DFT results

## orthorhombic Mg$_{2}$CdHgS$_{2}$Se$_{2}$ [Pmm2], (010) plane strained biaxially by +3%
DD-r2SCANH+SOC results
calculated bandgap energy: 2.44 eV

## Cs2CdCl2Br2 [I4/mmm]
PET-OMAD-S (machine-learned potential) results
heat of formation: -1.63 eV atom⁻¹

## orthorhombic WMoPt$_{2}$ [Pmmm]
HISS results
calculated bandgap energy: 0.00 eV

## monoclinic NaCd$_{2}$InSe$_{3}$S [Cm], at the lattice parameters of NaCd$_{2}$GaSe$_{3}$S
PBEsol results
remark: doubtful
average ε$_{∞}$: 6.335
static refractive index n(0) averaged over directions: 2.517